{"formula": "BeHfSi", "sg": "P63/mmc", "xc": "r2SCAN", "mean atomic volume [Å3/atom]": 14}
{"formula": "CaAgAuSiS₄", "sg": "C2, #5", "xc": "PBEsol", "mean atomic volume [Å3/atom]": 21}